Calculated properties

crystal  space group  system  method  remark  defect formation enthalpy ΔH_f [eV]
tetragonal PdSbSr  No. 109  neutral Va_Sr center, 30-atom cell, from the pure elements  SG4  doubtful: it includes the strain energy of another functional's geometry  4.1